rhombohedral InGa2Al2N5 [R3m, #160], uniaxial [1-100] strain of +3%
functional: mBJ
mh* (harmonic average over directions): 0.828 m_e

TiSnS4 [I-4m2]
functional: PBEsol
mh* (harmonic average over directions): 1.155 m_e

monoclinic Sn3Ge3N8 [Pm, #6], +2.25% isotropic strain within the (001) plane
functional: BLYP
remark: doubtful
mh* (harmonic average over directions): 5.600 m_e

MoSTe, nanosheet, uniaxial ε = -2% along the shortest lattice translation
functional: PBEsol+D3(BJ)
remark: doubtful
mh* (harmonic average over directions): 2.064 m_e

tetragonal Ba2SnTiO6 [P4/mmm, #123]
functional: optB88-vdW
mh* (harmonic average over directions): 1.132 m_e

cubic Cs2PbGeI6 [Fm-3m, #225], +3% isotropic strain within the (001) plane
functional: r²SCAN+rVV10
mh* (harmonic average over directions): 0.110 m_e
energy relative to the unstrained structure: 11.96 meV per atom
avg. in-plane stress (+ = tension): 1.317 GPa

orthorhombic HAlO2 [Pnma, #62], with the lattice vectors of HGaO2
functional: rSCAN
mh* (harmonic average over directions): 2.195 m_e

trigonal yttrium oxide fluoride
functional: mBJ
mh* (harmonic average over directions): 2.886 m_e

orthorhombic LaBiAl2O6 [Imm2, #44]
functional: r2SCAN
mh* (harmonic average over directions): 1.399 m_e

alpha-trisilicon tetranitride, under uniaxial strain of +1.5% in the [1-100] direction, other dimensions fixed
functional: GFN1-xTB (tight binding)
remark: doubtful
mh* (harmonic average over directions): 2.378 m_e

rhombohedral GeSi5N8 [R-3m, #166]
functional: PBE
remark: doubtful
mh* (harmonic average over directions): 0.986 m_e

Ba3SrTe4 [Pm-3m], +2% uniaxial strain along [110]
functional: LDA
mh* (harmonic average over directions): 0.324 m_e
energy relative to the unstrained structure: 1.935 meV per atom
uniaxial stress (tension positive): 0.792 GPa

Bi2Te2Se, nanosheet
functional: PBE
mh* (harmonic average over directions): 0.515 m_e

Cs2BiAsO4 [C2]
functional: PBEsol
mh* (harmonic average over directions): 2.237 m_e

Ga3AlO6 [Cm], +1% biaxial strain in the (100) plane, other dimensions held
functional: GLLB-SC
remark: doubtful
mh* (harmonic average over directions): 4.653 m_e

molybdic anhydride (MoO3), nanosheet
functional: PBE+SOC
mh* (harmonic average over directions): 1.178 m_e

tetragonal WMoO6 [P4mm, #99]
functional: LDA+U
remark: doubtful
mh* (harmonic average over directions): 1.602 m_e

hexagonal La2SSe2 [P-6m2, #187]
functional: PBEsol
mh* (harmonic average over directions): 0.432 m_e

K2TaAsO6 [Fm-3m]
functional: PBE
remark: doubtful
mh* (harmonic average over directions): 1.396 m_e

hexagonal GeSiO4 [P63, #173], under 9 GPa
functional: WC
mh* (harmonic average over directions): 1.905 m_e

orthorhombic PbSnO2 [Cmc21, #36], under 3 GPa
functional: rVV10
remark: doubtful
mh* (harmonic average over directions): 1.948 m_e

tetragonal Ba3Y2O5F2 [I4/mmm, #139], with the lattice vectors of Ba3In2O5F2
functional: PBEsol
mh* (harmonic average over directions): 1.200 m_e

rhombohedral Hg3Al2S6 [R3, #146]
functional: r2SCAN
mh* (harmonic average over directions): 0.703 m_e

tetragonal HfSnSiGeO8 [I-4m2, #119]
functional: PBEsol
mh* (harmonic average over directions): 2.384 m_e